Simulation summary

- Cr₃RhN (Pm3̄m): DFT (r2SCAN) mean Cr on-site force constant 182 N/m, mean Rh on-site force constant 99 N/m, mean N on-site force constant 331 N/m
- Ba2InO3Br (P4/nmm): DFT (r2SCAN) barium phonon band centre 100 cm^-1, indium phonon band centre 174 cm^-1, oxygen phonon band centre 320 cm^-1, bromine phonon band centre 100 cm^-1
- BaTi4O9 (Pmmn): DFT (r2SCAN) mean CLTE (100 K) 4.4 ppm/K, mean CLTE (200 K) 6.8 ppm/K, mean CLTE (300 K) 8.1 ppm/K, mean CLTE (400 K) 8.9 ppm/K, mean CLTE (500 K) 9.3 ppm/K, mean CLTE (700 K) 9.7 ppm/K; vs experimental value: linear thermal expansion coefficient = 9.4 10⁻⁶/K (ceramic, approximate)
- Nb₃S₄ (P6₃/m): DFT (r2SCAN) calculated E_gap 0.00 eV; vs experimental value: band gap = 0 eV (a metal, no gap)
- Tl₂CdGeTe₄ (I4̄2m): r²SCAN+rVV10 and r²SCAN (remark: signs depend on the cell's orientation) piezoelectric charge constant (d14) 27.7 pC/N, piezoelectric charge constant (d36) 34.1 pC/N
- Ba₃(PO₄)₂ (R3̄m): DFT (r2SCAN) dimensionless Fröhlich coupling strength for electrons 4.87, e⁻ polaron binding energy 216 meV, m*_pol (electron) 3.9 m₀, hole polaron coupling constant (Froehlich alpha) 7.70, averaged LO-phonon energy ELO 41 meV
- Rb₂AgCl₃ (Pnma): r²SCAN+rVV10 r.m.s. amplitude of vibration of rubidium parallel to the a axis at 298 K 0.158 Å, rms vibrational amplitude of Rb in the b direction at 298 K 0.152 Å, √⟨u_c²⟩ of Rb at 298 K 0.159 Å, r.m.s. amplitude of vibration of silver parallel to the a axis at 298 K 0.174 Å, rms vibrational amplitude of Ag in the b direction at 298 K 0.178 Å, √⟨u_c²⟩ of Ag at 298 K 0.184 Å
- LiYF₄ (I4₁/a), electron transport: r²SCAN with spin–orbit coupling (remark: The electrons are so heavy that they may hop rather than move in bands, which the calculation assumes) thermopower at 300 K for a doping level of 1e+18 cm⁻³ -827 μV/K, thermopower at 300 K for a doping level of 1e+19 cm⁻³ -629 μV/K, thermopower at 300 K for a doping level of 1e+20 cm⁻³ -431 μV/K, thermopower at 300 K for a doping level of 1e+21 cm⁻³ -233 μV/K